First-principles data

Task: estimate the HSE06 + SOC result for Cu2In2SeS3 (C2).
Answer: undoped conductivity over relaxation time (best conducting, 600 K) 0.00015 ×10¹⁸ per Ω m s, undoped conductivity over relaxation time (best conducting, 900 K) 0.0093 ×10¹⁸ per Ω m s, undoped conductivity over relaxation time (second, 600 K) 0.00014 ×10¹⁸ per Ω m s, undoped conductivity over relaxation time (second, 900 K) 0.0091 ×10¹⁸ per Ω m s, undoped conductivity over relaxation time (third, 600 K) 0.00013 ×10¹⁸ per Ω m s and undoped conductivity over relaxation time (third, 900 K) 0.0085 ×10¹⁸ per Ω m s

Q: What does r2SCAN give for Gd2O2Se (gadolinium oxyselenide) (P-3m1)?
A: The energy above hull is 0.0 meV/atom, the cohesive energy is 6.59 eV/atom and the density is 7.83 g/cm³.

Q: What does r2SCAN give for EuHCl (P4/nmm)?
A: The volume is 19 Å³/atom.

Q: What does r2SCAN give for Ti2GaN MAX phase (300 K)?
A: The median free path (heat carriers) is 38 nm, the median speed (heat carriers) is 3.7 km/s and the median lifetime (heat carriers) is 11 ps.

Q: What does r2SCAN give for In3O2F5 (Pnma)?
A: The isochoric specific heat at 298 K is 0.440 J/(g K).

Task: estimate the r2SCAN and HSE06 result for Ca2CuO2Cl2 (I4/mmm).
Answer: static dielectric constant 12

Q: What does r2SCAN + SOC give for n-type carriers in B3 beryllium monosulfide?
A: The Seebeck coefficient at 900 K (doping 1e+20 per cm³) is -226 μV/K and the Seebeck coefficient at 900 K (doping 1e+21 per cm³) is -78 μV/K.

Task: estimate the r2SCAN + SOC result for CuAlTeSe (Cc).
Answer: undoped Seebeck coefficient (best conducting, 900 K) -569 μV/K, undoped Seebeck coefficient (second, 900 K) -579 μV/K and undoped Seebeck coefficient (third, 900 K) -614 μV/K

Q: What does r2SCAN give for Ba2PO3N (Pnma)?
A: The vibrational free energy (50 K) is 69 meV/atom, the vibrational free energy (100 K) is 66 meV/atom, the vibrational free energy (200 K) is 52 meV/atom, the vibrational free energy (298 K) is 31 meV/atom, the vibrational free energy (600 K) is -70 meV/atom and the vibrational free energy (1000 K) is -258 meV/atom.

Task: estimate the PBEsol + SOC result for TaIrGa (P-62m).
Answer: resistivity at 300 K 55 μΩ cm

Q: What does HSE06 give for n-type carriers in TlSmS2 (R-3m)?
A: The highest power factor over relaxation time (300 K) is 28 ×10¹⁰ W/(m K² s), the highest power factor over relaxation time (600 K) is 67 ×10¹⁰ W/(m K² s) and the highest power factor over relaxation time (900 K) is 110 ×10¹⁰ W/(m K² s).

Q: What does r2SCAN+rVV10 and r2SCAN give for SrZnSnSe4 (Ama2)?
A: The elastic constant (C11) is 55.4 GPa, the elastic constant (C12) is 21.2 GPa, the elastic constant (C13) is 23.1 GPa, the elastic constant (C22) is 65.2 GPa, the elastic constant (C23) is 20.9 GPa and the elastic constant (C33) is 84.8 GPa.

Q: What does HSE06 give for alpha-chromium(IV) fluoride?
A: The electronic permittivity is 2.58, the refractive index is 1.61, the birefringence is 0.008, the reflectance below the gap is 0.054 and the electronic polarisability is 4.90 Å³ per formula unit.

Q: What does r2SCAN give for NaY3SiS7 (P63) (600 K)?
A: The frequency below which heat is carried (50%) is 47 cm-1 and the frequency below which heat is carried (90%) is 140 cm-1.

Q: What does r2SCAN give for SrZnB2O5 (C2) (600 K)?
A: The cubic forces at classical thermal displacements percent of harmonic is 20, the four phonon percent of heat carrying phonons scattering is 29 and the tunnelling percent of conductivity is 28.

Q: What does r2SCAN give for LaScO3 (lanthanum scandium oxide) (P63/mmc) (remark: has imaginary modes; without LO-TO splitting)?
A: The highest zone-center phonon is 696 cm-1.